First-principles data

Ba₃CoO₆ (C2/m, no. 12), in the unit cell of Ba₃IrO₆ | r2SCAN meta-GGA | lowest optical-branch frequency at the BZ center (negative for an imaginary mode) -162.9 cm-1
ordered In₀.₇₅Ga₀.₂₅As (P4̄m2, no. 115), +1.5% biaxial strain parallel to (110) | PET-OMAD-S (machine-learned potential) | lowest optical-branch frequency at the BZ center (negative for an imaginary mode) 45.76 cm-1
Ga3Al2Bi5 (I-4m2) | DFT (PBEsol) | lowest optical-branch frequency at the BZ center (negative for an imaginary mode) 29.86 cm-1
In4SSe (C2/m), +2% biaxial strain in the (001) plane | DFT (PBEsol) | lowest optical-branch frequency at the BZ center (negative for an imaginary mode) 37.78 cm-1
ordered Ba₂Si₀.₅Ge₀.₅O₄ (Pmn2₁, no. 31), at 4 GPa | DFT (PBEsol) | lowest optical-branch frequency at the BZ center (negative for an imaginary mode) 51.80 cm-1
2H beta-CuCNS, +0.5% biaxial strain parallel to (101̄0) | r2SCAN meta-GGA | lowest optical-branch frequency at the BZ center (negative for an imaginary mode) 29.09 cm-1 | average electronic part of the relative permittivity 4.577 | zero-frequency electronic refractive index (directional average) 2.139
TaZnGa₂ (P4/mmm, no. 123) | PET-OMAD-S (machine-learned potential) | lowest optical-branch frequency at the BZ center (negative for an imaginary mode) 104.7 cm-1
ordered Mg₀.₅Cd₀.₅GeP₂ (I4̄, no. 82) | r2SCAN meta-GGA | lowest optical-branch frequency at the BZ center (negative for an imaginary mode) 82.57 cm-1 | lattice thermal conductivity at 300 K, averaged over x, y and z 13.74 W m-1 K-1 | κL (⊥ c, 300 K) 13.83 W m-1 K-1 | κph ∥ c at 300 K 13.56 W m-1 K-1 | isotopically pure lattice thermal conductivity κ_pure at 300 K, averaged over x, y and z 14.40 W m-1 K-1
Sr₂SbBr (P4/mmm, no. 123) | AM05 | lowest optical-branch frequency at the BZ center (negative for an imaginary mode) 41.09 cm-1
ordered InP₀.₂Sb₀.₈ (Imm2, no. 44) | r2SCAN meta-GGA | lowest optical-branch frequency at the BZ center (negative for an imaginary mode) 37.68 cm-1 | lattice thermal conductivity at 300 K, averaged over x, y and z 9.732 W m-1 K-1 | isotopically pure lattice thermal conductivity κ_pure at 300 K, averaged over x, y and z 9.765 W m-1 K-1
TiPtNiZn (I-4m2), -1.5% uniaxial strain along [100] | HSE06 hybrid DFT | lowest optical-branch frequency at the BZ center (negative for an imaginary mode) 140.3 cm-1
TaWMo₂P₄ (Fmm2, no. 42) | PET-OMat-S (machine-learned potential) | lowest optical-branch frequency at the BZ center (negative for an imaginary mode) 113.6 cm-1
HfSeH₂ (R3m, no. 160), -0.75% biaxial strain parallel to (0001) | vdW-DF3-opt1 | lowest optical-branch frequency at the BZ center (negative for an imaginary mode) 171.5 cm-1
ordered Cs₀.₅Rb₀.₅Te (Pmc2₁, no. 26), +1% biaxial strain parallel to (001) | PET-OMat-S+D3(BJ) (machine-learned potential) | lowest optical-branch frequency at the BZ center (negative for an imaginary mode) 25.39 cm-1
W2S3Te (P3m1), +2% uniaxial strain along [11-20] | r2SCAN+D3(BJ) | lowest optical-branch frequency at the BZ center (negative for an imaginary mode) 24.21 cm-1
Ti₂CuPb (P4/mmm, no. 123) | PET-OMat-S (machine-learned potential) | lowest optical-branch frequency at the BZ center (negative for an imaginary mode) 101.1 cm-1
GeTe (germanium telluride) (Pmn2₁, no. 31) | r2SCAN+rVV10 | lowest optical-branch frequency at the BZ center (negative for an imaginary mode) 41.95 cm-1
La₂Hf₂O₇ (lanthanum hafnate) (C2/m, no. 12) | r2SCAN meta-GGA | lowest optical-branch frequency at the BZ center (negative for an imaginary mode) 76.12 cm-1 | average electronic part of the relative permittivity 3.495 | zero-frequency electronic refractive index (directional average) 1.869
RbSeO₄ (P1̄, no. 2) | HSE06 hybrid DFT | lowest optical-branch frequency at the BZ center (negative for an imaginary mode) 41.36 cm-1
CaYC₄ (Cmmm, no. 65) | HISS | lowest optical-branch frequency at the BZ center (negative for an imaginary mode) 104.4 cm-1
Sn₃TeSe₅ (P3m1, no. 156) | r2SCAN+D3(BJ) | lowest optical-branch frequency at the BZ center (negative for an imaginary mode) 17.29 cm-1
ordered Cd₀.₂₅Hg₀.₂₅Zn₀.₅Se (P3m1, no. 156), at 6 GPa | Stillinger-Weber (force field) | lowest optical-branch frequency at the BZ center (negative for an imaginary mode) 44.31 cm-1
Fe₃PtNi₂ (P3m1, no. 156) | DFT (PBEsol) | lowest optical-branch frequency at the BZ center (negative for an imaginary mode) -49.87 cm-1
Pd₂In₃ (P3̄m1, no. 164), -1.2% uniaxial strain parallel to [0001] | r2SCAN meta-GGA | lowest optical-branch frequency at the BZ center (negative for an imaginary mode) 89.87 cm-1